Computed values

crystal & system & method & remark & monolayer thickness (from the uncoated surface's top atom to the molecules', not counting H) [Å] \\
\hline
bare Cu(111) substrate & ordered monolayer of the alcohol C4H10O (R-OH → RO* + ½ H2, R = butyl), molecules packed at 5.21 per nm², 2 to a cell & rev-vdW-DF2 & this kind of calculation missed its lab check & 5.9 \\